Computed values

Formula  Space group  Functional  Result  observed
rhombohedral TcVCl6  No. 148  r2SCAN+U  calculated density 3.42 g/cm3  -
CaCu5-type LaNi5  P6/mmm  r2SCAN  calculated density 8.56 g/cm3; energy relative to the most stable decomposition products -33 meV per atom; atomisation energy per atom 4.77 eV atom⁻¹; D(E_F) 0.70 per eV per atom  density 8.3 g/cm³ (CaCu5 type, X-ray density from lattice constants)
chalcopyrite CuTlS2  -  PBE  calculated density 5.98 g/cm3; energy relative to the most stable decomposition products 2 meV per atom; atomisation energy per atom 3.14 eV atom⁻¹; D(E_F) 0.039 per eV per atom  density 6.13 g/cm³ (chalcopyrite, 298 K)
barylite-1O (Be2BaSi2O7)  -  r2SCAN  calculated density 4.01 g/cm3; energy relative to the most stable decomposition products -39 meV per atom; atomisation energy per atom 6.40 eV atom⁻¹  Be2BaSi2O7 (barylite): density 4.027 g/cm³